Computed values

At the HISS level, the F_i–Si_C complex in 4H-SiC (#186) (on the quasi-cubic site of C, net spin 1 μB at charge +2 and 0 μB at charge +1, in a metastable form at charge +2) (remark: one charge is never the lowest (negative U); one vibration describes it poorly; such values missed their lab check) shows a S_HR in charge state +2, from the geometry of charge state +1 of 13, an effective phonon frequency ħΩ for charge state +2 in the +2/+1 configuration coordinate diagram of 34 meV, a S_HR in charge state +1, from the geometry of charge state +2 of 15, an effective phonon frequency ħΩ for charge state +1 in the +2/+1 configuration coordinate diagram of 35 meV and a luminescence band width at 0 K for capture of an electron by the defect with charge +2 of 0.27 eV. According to PW6B95-D3(BJ)//ωB97X-D3(BJ), the gas-phase abstraction MoH2(EtCp)2 + CH3 → MoH2(cyclo[C(CHCH3)CHCHCHCH])(EtCp) + CH4 (remark: the same calculation in ωB97M-V missed its lab check on activation energies) has a doublet TS enthalpy relative to isolated reactants (T = 298 K) of 26.9 kJ/mol. At the rev-vdW-DF2//r2SCAN+rVV10 level, the ligand transfer F* + BCl3 → Cl* + BFCl2, which hands Cl to a top Al atom (originally bonded to 6 F) on α-AlF3(01-12) at its sixfold-coordinated site (1.92 nm² cell) (remark: not checked against measurements) shows a reactant adsorption energy before reaction (negative means binding) of -0.80 eV, a reaction energy from the separated reactants to the separated products of -0.21 eV, a reaction energy with products still adsorbed, relative to the separated reactants of -0.63 eV and a ΔE_des of the gaseous product of 0.42 eV. At the r2SCAN on r2SCAN+rVV10 geometries level, a surface O atom (bonded to 2 Zn, and to Si of the adsorbate; 1.5 Å below the adsorbate-free surface's top heavy atom) beside reacted SiHCl3 (split into Cl2HSi (on O) and Cl (on Zn)) on fluorinated wurtzite ZnO(10-10) slab, 11.9 F per nm² (coverage 0.75 per nm²) (remark: the surface is metastable, as it has a lower form; other products may be lower) shows a ground-state partial charge on O from Bader analysis of -1.46 e and an O Bader charge (core-hole state, incl. hole charge) of -0.88 e. According to LC-ωPBE, an In dangling bond (back-bonded to two P and one O) near the Al2O3/In-terminated InP(001) interface (0.4 Å into the InP from interface 2, the lower cation-terminated (001) face of InP against Al2O3, total charge 0, reaction: In• + HCl → In-Cl + H) (remark: one path at one site in one model; the dangling bond's spin starts on another atom; the released atom ends up bonded, not free; may include a change elsewhere in the stack; not checked against measurements) has an IS energy referenced to the separated reactants, neutral dangling bond and gas-phase HCl of 0.45 eV, an energy at the top of the minimum-energy path relative to the unreacted neutral dangling bond and isolated HCl of 0.64 eV and a final-state energy on the reaction path, measured from the unreacted neutral dangling bond and isolated HCl of -1.23 eV. At the optB88-vdW//rev-vdW-DF2 level, SiH4* → SiH3* + H* over Si-terminated CoSi2(111) in the presence of 1.3 iPr-amd per nm² (1.49 nm² cell, iPr-amd: N,N'-diisopropylacetamidinate) (remark: not checked against measurements) shows a ΔE_rxn (species adsorbed separately) of -0.60 eV. According to harmonic transition-state theory on rev-vdW-DF2, the reaction Si2H6* → 2 SiH3* on Si-terminated NbSi2(10-12) precovered with 9.1 Cl per nm² (1.53 nm² cell) (remark: this method missed its lab check on clean surfaces' barriers; the layer has a lower arrangement that the search missed; the surface itself rearranges; counts from the reactant's rearranged layer; the top may be too high, as its layer is in a higher form than the reactant's; the search may have missed a lower arrangement of the layer; may include a further rebuilding of the surface; getting through the layer probably has a higher barrier; only an estimate, as no saddle converged) has a log10 of the reactive sticking coefficient at 300 °C, neglecting site blocking by the layer of -14.9. According to DFT (PBEsol), the 16-formula-unit cell of α-PbO2-phase TiO2 containing 1 Pb and 2 Ta in place of Ti atoms (lowest arrangement found, stress-free) (remark: the same calculation in r2SCAN+rVV10 missed its lab check; the rutile cell can't hold a distortion that may lower it; the α-PbO2-type cell is partly reconstructed; these methods wrongly put other TiO2 phases below rutile; the α-PbO2-type cell's phonons weren't tested) has an E − E_rutile of -51.3 meV per formula unit. At the collision-limit rate theory on CCSD(T)//ωB97X-D3(BJ) level, the gas-phase reaction of GaF3 with (CH3)2NNH2 to form Ga(CH3N(CH3)NH)F2 by proton transfer and HF elimination (remark: the same calculation in ωB97M-V missed its lab check on rates; no saddle was found, and the real rate may be far lower; the pair may be trapped as a complex) shows a decadic logarithm of an upper limit on the reaction rate constant in cm³ per molecule per second at 100 °C in the high-pressure limit of -13.1, a decadic logarithm of an upper limit on the reaction rate constant in cm³ per molecule per second at 200 °C in the high-pressure limit of -12.5, a decadic logarithm of an upper limit on the reaction rate constant in cm³ per molecule per second at 300 °C in the high-pressure limit of -12.1 and a decadic logarithm of an upper limit on the reaction rate constant in cm³ per molecule per second at 400 °C in the high-pressure limit of -11.9. At the r2SCAN on r2SCAN+rVV10 geometries level, a Mo atom (in a molecule with no bond to the surface; bonded to 12 C) of intact adsorbed Mo(C6H6)2 on am-Al2O3 with a surface OH concentration of 7.2 per nm² (coverage 0.90 per nm²) (remark: one small patch, and a learned potential made the glass; the surface is metastable, as it has a lower form) shows a ground-state partial charge on Mo from Bader analysis of 1.00 e, a Mo Bader charge (core-hole state, incl. hole charge) of 0.84 e and a Bader electrons gained by the adsorbate upon core-hole creation (overestimates the charge transfer) of 0.07. At the DFT (r2SCAN) level, a Ga vacancy near the interface of Si3N4 on the polar faces of Al0.25Ga0.75N (3.9 Å into the Al0.25Ga0.75N from interface 2, the N face, (000-1), of Al0.25Ga0.75N against Si3N4, at a site bonded to 4 N) (remark: one site in one model; a nearby site is lower; a lower state of another sort isn't counted; the defect moves or rebonds away from this site; the same calculation in HSE06 missed its lab check) shows an ε(-1/-2) − E_VBM, Al0.25Ga0.75N of 1.48 eV. At the DFT (r2SCAN) level, In2O3 (cubic, Ia-3) with a substitutional I content of 9.5×10²⁰/cm³ (2.08% of O lattice sites) (periodic array of neutral dopants, at the undoped r2SCAN lattice, no spin-orbit coupling) (remark: not checked against measurements) shows an E_F − E_C (undoped host with the same number of electrons in jellium) of 1.212 eV. At the DFT (r2SCAN) level, an O atom (bonded to 1 In and 3 Zn; 4.00 Å from the defect) at an O vacancy holding one H (charge -1; as H on metal; the missing O was bonded to 2 In and 2 Zn; nearest metals Zn at 1.9 Å, In at 1.9 Å, Zn at 2.4 Å, In at 2.6 Å and Zn at 3.0 Å) in amorphous In-Zn-O with In:Zn = 1:2 (remark: not checked against measurements; a learned potential made the glass; it may ionize in a larger cell; metals trap two of the electrons, and in HSE06 such forms are almost never as stable as charge +1; without the cell's charged background, about 0.2 eV higher per unit of positive charge; with the core hole its sign may differ) shows an O 1s binding energy shift in the initial-state approximation, relative to the O mean in the pristine film of -0.19 eV and an initial-state chemical shift of the O 1s XPS binding energy from the same atom's defect-free value of -0.04 eV. According to r2SCAN+rVV10, cubic zinc-blende ZnO with 4.17% of the cations substituted by Na and 4.17% by B (stress-free, one quasi-random Zn44Na2B2O48 cell) (remark: not checked against measurements) has an energy difference from the wurtzite phase, E − E_wurtzite of 23.1 meV per formula unit. At the DFT (r2SCAN) level, a Ga atom (with a share of the trapped electrons; neighbours O at 1.93, 2.01, 2.01 and 2.08 Å; nearest metal Ga at 2.65 Å; 1.6 Å from the defect) at an O vacancy (charge 0; the missing O was bonded to 2 Ga and 2 Zn; nearest metals Ga at 1.5 Å, Ga at 1.6 Å, Zn at 2.5 Å, Zn at 2.8 Å and Zn at 3.3 Å) in amorphous phase of In-Ga-Zn-O with 1:1:4 cation stoichiometry (remark: not checked against measurements; a learned potential made the glass; includes a lasting rearrangement of the glass; with the core hole its sign may differ) shows a Ga 1s binding energy shift in the initial-state approximation, relative to the Ga mean in the pristine film of 0.38 eV and an initial-state chemical shift of the Ga 1s XPS binding energy from the same atom's defect-free value of 0.12 eV. At the r2SCAN+rVV10 level, the etch step (*Ge)2(*GeH)Ge• + CF4(g) → (*Ge)2(*GeH)GeF + CF3(g) (the dangling bond taking F from CF4) on H-terminated Ge(100)-(2×1) (one H per dimer atom) (1.28 nm² cell) shows an equilibrium length of the product's new Ge-F bond of 1.77 angstrom. At the DFT (r2SCAN) level, an extra K atom in amorphous W36Si14N50 (relaxed from the largest voids, mean over sites) (remark: a learned potential made the glass) shows a net atomic charge of K at its resting site from Bader analysis of 0.77 e, a V_Bader(K) at the energy minimum of 15.7 Å^3, an atomic magnetic moment of K at a local energy minimum of 0 μ_B and a shortest K–X distance (X = any atom), relaxed geometry of 2.46 angstrom. At the r2SCAN+rVV10//rev-vdW-DF2 level, the CHCHCCHCHCO adsorbate on Rh(100) (remark: the same calculation in rev-vdW-DF2 missed its lab check) shows a ΔE_f (vs. CH4(g), H2O(g), H2(g)) of 5.46 eV. According to r2SCAN on r2SCAN+rVV10 geometries, a surface Mg atom (bonded to 5 O, and to O of the adsorbate; 0.1 Å above the adsorbate-free surface's top heavy atom; one of 2 alike) beside reacted hexafluoroacetylacetone (enol) (split into C5HF6O2 (on Mg) and H (on O)) on bare MgO(100) surface (coverage 0.71 per nm²) (remark: other products may be lower) has a ground-state partial charge on Mg from Bader analysis of 1.69 e and a Mg Bader charge (core-hole state, incl. hole charge) of 2.29 e. At the transition-state theory with Eckart tunneling on ωB97M-V//ωB97X-D3(BJ) level, the gas-phase abstraction Ni(EtCp)2 + CH3 → Ni(cyclo[C(CHCH3)CHCHCHCH])(EtCp) + CH4 (remark: not checked against measurements; spin-contaminated; part of the path wasn't followed, so the barrier may be higher) shows a log₁₀ reaction probability per collision (100 °C, high-pressure limit) of -8.1, a log₁₀ reaction probability per collision (200 °C, high-pressure limit) of -7.4, a log₁₀ reaction probability per collision (300 °C, high-pressure limit) of -6.9 and a log₁₀ reaction probability per collision (400 °C, high-pressure limit) of -6.5. At the RPBE//rev-vdW-DF2 level, Ta(CH3)(NH3)Cl2(ads) → Ta(NH3)Cl2(ads) + CH3(ads) on ε-TaN(10-11) (N termination) shows a forward activation barrier from the adsorbed reactant of 0.62 eV. According to r2SCAN+rVV10, the reaction O-H* + ReF6 → O-ReF5* + HF (first ligand exchange) on alpha-cristobalite SiO2 (101) surface, single silanol coverage 4.9 /nm² (1.63 nm² cell) has a formed Re-O bond length in the final state (FS) of 1.78 angstrom. According to HSE06 on r2SCAN+rVV10 geometries, wurtzite AlN alloyed with B and La at 12.5% and 12.5% of the cation sites, respectively (stress-free, one quasi-random Al36B6La6N48 cell, uniform polarization reversal through the layered hexagonal structure) (remark: not checked against measurements) has an energy barrier for polarization reversal of 282.5 meV per formula unit. At the PBEsol on r2SCAN+rVV10 geometries level, a slab model of the orthorhombic Pca21 HfO2 (010) surface (free-standing, 6 cation layers) (polar axis c, with 2 × (O added as a peroxide) on each face per 26 Å² cell) (remark: not checked against measurements; the bare film is only metastable) shows an E_ads per O bound as peroxide (vs. bare film + O2, negative if favorable) of 0.041 eV.